Computed values

* Sn3Ge2SiN8 (R3m), at 6 GPa: HSE12 calculated direct band gap 2.527 eV
* orthorhombic Ti3Fe (Immm): RPA@r²SCAN E_form -0.12 eV atom⁻¹